Computed values

Crystal  Symmetry  Case  Method  Remark  Result  experiment
LaSi2TaO8  I-4m2  -  r2SCAN meta-GGA  -  G_VRH 73.13 GPa; modulus of elasticity (Hill average) 195.3 GPa; c11 362.4 GPa; c12 52.07 GPa; c13 131.4 GPa  -
CdMg3S3Te  P3m1  -  PET-OMAD-S (machine-learned potential)  without LO-TO splitting  maximum zone-center phonon frequency (no LO-TO splitting) 362 cm⁻¹  -
HfSiC2  R3m  -  optB88-vdW  doubtful  directional harmonic mean hole mass ⟨1/mh*⟩⁻¹ 1.280 m0  -
α-ditin pyrophosphate  P21/c  -0.5% biaxial strain in the (001) plane  DFT (PBEsol)  -  lattice parameter a 5.178 Å; unit-cell parameter b 9.660 Å; cell length c 7.259 Å; density 4.139 g/cm^3; average distance from each atom to its closest neighbor 1.639 Å; shortest center-to-vertex distance in the O coordination polyhedron 1.520 Å  unstrained Sn2P2O7 (amorphous): density 4.009 g/cm³ (288.6 K)
Zr4Al2CN  P-3m1  -3% uniaxial strain along [11-20]  DFT (PBEsol)  -  lattice parameter a 3.249 Å; cell length c 14.50 Å; density 5.673 g/cm^3; average distance from each atom to its closest neighbor 2.425 Å; shortest center-to-vertex distance in the Al coordination polyhedron 2.979 Å; maximum first-shell bond length around aluminum 3.249 Å  -
In2AlPAs2  Imm2  -  PET-MAD-S 1.6 (machine-learned potential)  without LO-TO splitting  maximum zone-center phonon frequency (no LO-TO splitting) 377 cm⁻¹  -
molybdenum iron boride  P4/mbm  -  SCAN  -  calculated E_gap 0.00 eV  -
Ba2ZrSnO6  P4/mmm  -0.5% biaxial strain in the (001) plane  DFT (PBEsol)  without LO-TO splitting  maximum zone-center phonon frequency (no LO-TO splitting) 699 cm⁻¹  -
Cd3Se2Te  Cmc21  +1% biaxial strain in the (010) plane  DFT (PBEsol)  -  elastic strain energy 1.252 meV/atom; average in-plane stress (tensile positive) 0.786 GPa  -
TiZn  P-6m2  -  r2SCAN meta-GGA  -  density of states N(E) averaged over approximately EF ± 0.2 eV 0.611 states/eV per atom; mean Fermi velocity ⟨vF⟩ 3.767 10⁵ m/s  -
TiMo3CN3  P3m1  +0.8% biaxial strain in the (0001) plane  PET-OMAD-S (machine-learned potential)  -  elastic strain energy 2.276 meV/atom; average in-plane stress (tensile positive) 4.593 GPa  -
ZrPtNi2Si4  Pm  -  SCAN  doubtful: it includes the strain energy of another functional's geometry  formation energy from the elements -0.59 eV atom⁻¹  -
β-trigermanium tetranitride  P63/m  +1.5% uniaxial strain along [1-100]  DFT (PBEsol)  -  calculated lowest direct band-gap energy E_dir 2.025 eV  -
zinc-blende GaP  F-43m  on the lattice of AlP  GW (G0W0@PBE)  -  calculated E_gap 2.23 eV  GaP (F-43m): band gap 2.24 eV (p-type)
fluorite-type barium difluoride  -  -  DFT (PBEsol)  -  bulk elastic modulus 61 GPa  bulk modulus 56.4 GPa (single crystal, 298 K, from single-crystal elastic constants)
GaN  P63/mmc  -  rev-vdW-DF2  -  c11 335.1 GPa; c12 215.4 GPa; c13 0.69 GPa; c33 18.17 GPa; c44 -2.41 GPa  -